## F on O's site in amorphous In-Ga-Zn oxide (In:Ga:Zn = 5:1:6), at an O site originally bonded to Zn at 1.99 Å, In at 2.05 Å, Zn at 2.12 Å, In at 2.31 Å, Fermi level at the conduction band minimum, against ½F2 and ½O2
DD-PBE0 results
remark: a learned potential made the glass; not checked against measurements; one site in one model; includes a lasting rearrangement of the glass
charged-state formation energy (q = -1): 0.74 eV

## S in place of one Al atom in the top plane of the Al/Ir-terminated IrAl(110) surface, S relaxes off the site
rev-vdW-DF2 results
S height above the topmost atoms of the clean surface: 0.91 Å
off-site displacement of S: 1.38 Å
minimum S–Al interatomic distance: 2.35 Å
minimum S–Ir interatomic distance: 2.41 Å
S Bader charge: -0.64 e
largest host-lattice atomic displacement u_max: 0.20 Å

## single Na atom on freestanding 1H-WSe₂ monolayer with an Se divacancy formed by removing the top and bottom Se atoms of one column
HSE06+rVV10 on r2SCAN+rVV10 geometries results
remark: not checked against measurements
Eb for penetration through the sheet, from the landing site: 4.84 eV

## gas-phase ion-pair formation e⁻ + SnH2(OMe)2 → SnH(OMe)2⁺ + H⁻ + e⁻
PBE0-D3(BJ)//ωB97X-D3(BJ) results
remark: not checked against measurements
thermochemical threshold at 0 K: 9.72 eV

## reaction Mo(PhMe)2* → Mo(PhMe)* + PhMe* on Mo(110)
harmonic transition-state theory on rev-vdW-DF2 results
remark: this method missed its lab check on barriers; the path may rise further; only an estimate, as no saddle converged
200 °C forward rate constant, log10(k/s⁻¹): 0.2
300 °C forward rate constant, log10(k/s⁻¹): 2.2
400 °C forward rate constant, log10(k/s⁻¹): 3.6
log₁₀(k_−1/s⁻¹), reverse step, per site with θ = 1 for each reacting adsorbate, T = 300 °C: -26.7
log10 of the reaction probability per gas-surface collision at 300 °C: 0.0

## am-Ga₂O₃, O vacancy holding one H (charge 0; as H on metal; the missing O was bonded to 3 Ga; nearest metals Ga at 1.6 Å, Ga at 2.0 Å, Ga at 2.1 Å, Ga at 3.3 Å and Ga at 3.4 Å)
LAK on r2SCAN geometries results
remark: not checked against measurements; a learned potential made the glass; this form is never the stable one in HSE06
rms width of the whole ESR spectrum from In, Ga and H hyperfine coupling: 83.2 mT
standard deviation of the full EPR spectrum due to In, Ga and H hyperfine splittings excluding the largest-contributing nucleus: 37.6 mT
effective fraction of the ~180-atom cell over which the spin is delocalised (participation ratio): 0.048

## SiOCH model surface of methylated a-SiO₂ (2.8 Si-CH₃/nm², 1.4 OH/nm²), (benzene)(1,3-cyclohexadiene)ruthenium adsorbed on a full inhibitor layer of acetic acid (bound by AcOH + OH* → C2H3O2* + H2O; 0.7 per nm²), A = 1.45 nm² per cell
transition-state theory on HSE06-D3(BJ)//r2SCAN+rVV10 results
remark: not checked against measurements; one patch of a glass that a learned potential made; the slab may have a lower form; with estimated vibrations
common logarithm of k_des in s⁻¹ for the molecularly adsorbed species leaving intact at 150 °C: 10.9
common logarithm of k_des in s⁻¹ for the molecularly adsorbed species leaving intact at 250 °C: 12.2

## fluorinated wurtzite ZnO(10-10), with 11.9 F per nm², reaction Zn* + 2 F* + HBr(g) → Zn vacancy + ZnFBr(g) + HF(g) at a top Zn atom (originally bonded to 4 F and 1 O), 1.34 nm² cell
r2SCAN+rVV10 results
remark: this method missed its lab check on which materials etch; the surface is metastable, as it has a lower form
energy change of the overall reaction per etched atom: 1.92 eV

## diamond-cubic Ge [Fd-3m, #227], interstitial zinc atom (Znᵢ), μ_tot(q = +2) = 0 μB, μ_tot(q = +1) = 1 μB
DD-r2SCAN results
remark: such values missed their lab check
0 K emission peak width (FWHM) for capture of a CBM electron by the +2 charge state: 0.04 eV

## amorphous 2:2:1 indium-gallium-zinc oxide, Ga atom (bonded to 4 O at 1.80 to 1.90 Å), pristine, quenched model 8
HSE06 on r2SCAN geometries results
remark: such values missed their lab check; a learned potential made the glass
C_Q(⁷¹Ga): 22.5 MHz

## reaction SiN(C(CH3)(NCH(CH3)2))(CH(CH3)2)* → iPr-amd* + Si* on Ni-terminated δ-Ni2Si(100) (axes b < a < c), iPr-amd: N,N'-diisopropylacetamidinate
rev-vdW-DF2 results
N-Si separation at the saddle point for the dissociating bond: 2.74 Å
absolute value of the transition-state imaginary frequency, frozen slab: 43 1/cm
q_Bader(ads) at the TS: -0.06 e
zero-point vibrational energy correction to the forward reaction barrier: -0.05 eV

## the gas-phase dissociative electron attachment e⁻ + NH2OH → NH2⁻ + OH, parent molecule: hydroxylamine
B2GP-PLYP-D3(BJ)//ωB97X-D3(BJ) results
remark: not checked against measurements
thermochemical threshold at 0 K: 1.88 eV

## aqueous conversion of [Zr(C2H4NO2)(OH)3(H2O)] (distorted octahedral, singlet, ligand bound by 1 amine N and 1 carboxyl O) to [Zr(C2H5NO2)(OH)4(H2O)] (octahedral, singlet, ligand bound by 1 carboxyl O, protonated at amine N), balanced by liquid water; ligand, in any protonation state: glycinate
ωB97M-V/SMD//B3LYP-D4 with no outer waters results
remark: not checked against measurements
standard Gibbs free energy change at 25 °C: 21.9 kJ/mol

## Si(100)-(2×1) with the dangling bond of each dimer atom saturated by H, band of the rock of CH3 bonded to C (mixed with the C-C stretch of CH3 bonded to C; N-C stretch of CH3 bonded to N; the 3rd highest in wavenumber of 4 such; one mode per cell) at the reacting site after the step Si-H* + Hf(NEtMe)4 → Si-Hf(NEtMe)3* + HNEtMe, in-plane cell area of 1.2 nm²
r2SCAN+rVV10 results
remark: the product may have lower forms
harmonic vibrational frequency: 1008 1/cm

## crystalline silicon (Fd-3m) with 9.2×10²⁰ cm⁻³ of bismuth impurities occupying 1.85% of the lattice sites, neutral dopants in a periodic supercell, undoped r2SCAN lattice parameters, without SOC
LAK on r2SCAN geometries results
remark: the same calculation in HSE06 missed its lab check
calculated bandgap shift upon doping, measured between the host-like band edges: -0.079 eV

## gas-phase reaction BCl2(NEt2) → BCl2(NHEt) + C2H4
transition-state theory on PBE0-D3(BJ) results
remark: not checked against measurements
log10 k_uni (s⁻¹) in the high-pressure limit at 200 °C: -23.1
log10 k_uni (s⁻¹) in the high-pressure limit at 300 °C: -16.6
log10 k_uni (s⁻¹) in the high-pressure limit at 400 °C: -11.9

## interstitial fluorine in low-density amorphous InGaZnO₄ (5.24 g/cm³), charge -1, as a fluoride ion, with F bonded to Zn at 2.13 Å, Zn at 2.17 Å, In at 2.28 Å
r²SCAN results
remark: a learned potential made the glass
harmonic frequency of the defect's highest localized mode with the host clamped: 320 1/cm
Bader charge of that F: -0.81 e

## wurtzite GaN alloyed with Zn and Si at 25% and 25% of the cation sites, respectively, relaxed lattice parameters and positions (zero stress), one Ga₂₄Zn₁₂Si₁₂N₄₈ SQS, no configurational averaging
HSE results
remark: the same calculation in r2SCAN+rVV10 missed its lab check
electronic dielectric constant in the basal plane: 4.94
ε∞,∥: 5.08

## Ir₃Si₅ [P2₁/c, #14]
rev-vdW-DF2 results
formation enthalpy at 298 K including harmonic vibrational contributions: -0.579 eV/atom

## Σ55 (756)[11-2] symmetric tilt grain boundary in fcc Rh
GGA-PBEsol results
remark: not checked against measurements
work of separation: 3.98 J/m^2

## bare m-HfO₂(001) surface, ordered monolayer of the carboxylic acid C9H18O2 (R-COOH → RCOO* + H*, R = octyl, H* on a surface anion)
rev-vdW-DF2 results
remark: not checked against measurements; a small difference, which magnifies errors; at one density or more, includes a rearrangement of the surface
reaction energy ΔEr per molecule inserted into the monolayer (from 2.53 to 3.79 molecules/nm², negative if downhill): -2.5 eV

## adsorbed iron cluster of 5 atoms on the clean Ti-terminated TiN(111) surface, without surface reaction
r2SCAN+rVV10 results
remark: this method missed its lab check; the slab's magnetism may be an artefact; its magnetic state differs between methods
energy of the heaped or upright form less the flat-lying form: 1.09 eV

## wurtzite AlN containing 25 at.% scandium relative to total cations, (0001) film, in-plane biaxial strain +3%, a single quasi-random Al₃₆Sc₁₂N₄₈ configuration
r²SCAN results
remark: the same calculation in r2SCAN+rVV10 missed its lab check
thickness-extensional coupling factor squared, k_t²: 30.1 %

## the gas-phase ion-pair formation e⁻ + ZnH(SH) → Zn(SH)⁺ + H⁻ + e⁻
CCSD(T)//ωB97X-D3(BJ) results
remark: not checked against measurements
thermochemical threshold at 0 K: 10.77 eV

## free-standing ZrO₂ slab (parent phase: polar orthorhombic Pca21, orientation: (111), cation layers: 5), c-axis polarization, per 46 Å² cell: 1 extra F⁻ on the positive side, 1 extra H⁺ on the negative side
one-shot HSE06 on r2SCAN+rVV10 orbitals and geometries results
remark: not checked against measurements
γ_surf (mean of both faces, relative to the crystal and free HF at 0 K): 0.81 J/m^2
relative energy (references: bulk monoclinic P21/c and free HF, 0 K): 295.1 meV per cation
bulk energy of the parent phase with respect to monoclinic P21/c bulk: 62.4 meV per cation
ΔE per surface charge pair added by HF uptake, vs. the bare slab (negative if favorable): -2.460 eV

## the gas-phase reaction TiI(OMe)3 → Ti(OMe)3 + I
CCSD(T)//PBE0-D3(BJ) results
bond dissociation enthalpy, ΔH_298: 281.2 kJ/mol

## amorphous Ga-Zn oxide (Ga:Zn = 1:5), Zn atom (neighbours O at 1.90, 1.92 and 1.98 Å; H at 1.72 Å; nearest metal Ga at 2.85 Å; 1.72 Å from the defect) at interstitial H (charge 0; as H on metal; nearest metals Zn at 1.6 Å, Zn at 1.7 Å, Zn at 2.6 Å, Zn at 2.7 Å and Ga at 3.3 Å)
HSE06 on r2SCAN geometries results
remark: a learned potential made the glass; the structure isn't a minimum in HSE06; the isotropic part lacks core polarization; this form is never the stable one in HSE06
⁶⁷Zn isotropic hf coupling: -50.0 MHz
⁶⁷Zn hyperfine principal value (smallest in magnitude): -39.9 MHz
principal ⁶⁷Zn HFCC (middle in magnitude): -48.8 MHz
principal ⁶⁷Zn hyperfine coupling constant of largest magnitude: -61.5 MHz

## the gas-phase dissociative electron attachment e⁻ + AlOF → AlO + F⁻
r2SCAN-D4//ωB97X-D3(BJ) results
remark: not checked against measurements
thermochemical threshold at 0 K: 2.51 eV

## gaseous BCl2(NEtMe), name: dichloro(ethylmethylamino)borane
B2GP-PLYP-D3(BJ)//ωB97X-D3(BJ) results
ionization energy without geometry relaxation: 9.46 eV

## amorphous 3:1:2 indium-gallium-zinc oxide, hydroxyl's O at interstitial H (charge +1)
r2SCAN with half a core hole results
remark: such values missed their lab check; a learned potential made the glass; some sites include a lasting rearrangement of the glass
ΔE_onset at the O K absorption edge (same atom, with defect minus without), mean over 16 sites: 2.10 eV
O K-edge XANES onset shift vs. the same atom without the defect (min of 16 sites): 1.00 eV
shift of the O K-edge absorption threshold with respect to the same atom in the absence of the defect, maximum across 16 sites: 2.52 eV
1σ width of the distribution of O K-edge absorption onset shifts over 16 sites: 0.40 eV
mean shift of the O K-edge absorption onset for the 6 sites coordinated by 2 In and 1 Zn, relative to the same atom in the defect-free structure: 2.09 eV
shift of the onset of the O K-edge absorption (relative to the same atom without the defect, mean over the 3 sites where it's bonded to 3 In): 2.39 eV

## CH₂C(O)CHC(CH₂)O* dissociation into CH₂C(CH)O* and CH₂CO* on Ru(10-15)
optB88-vdW//rev-vdW-DF2 results
remark: not checked against measurements
energy change of the surface reaction, each species adsorbed on its own: 0.53 eV

## gaseous SnMeEt⁻, doublet, anion of: ethyl(methyl)tin
ωB97X-D3(BJ) results
zero-point energy correction: 2.678 eV